r2SCAN meta-GGA predicts that Pr2FeCrO6 (space group P21/c) has a density of 6.82 g/cm3 and an energy relative to competing phases of 8 meV atom⁻¹.
r2SCAN+U predicts that F₈LuPa (space group P4̄2m) has a ΔEf of -4.20 eV/atom.
r2SCAN+U predicts that Cl₆LiMnW (space group P312) (remark: the magnetic order is undecided) has a largest local moment of 4.49 μB, a μ0M of 0.00 T and an energetic preference for ferromagnetism over the lowest-lying alternative ordering of -7.7 meV per magnetic atom.
HSE06 hybrid DFT predicts that Br₂Pd₃S₄ (space group C2/m) has a calculated smallest valence-to-conduction band separation at the same k-point of 1.66 eV.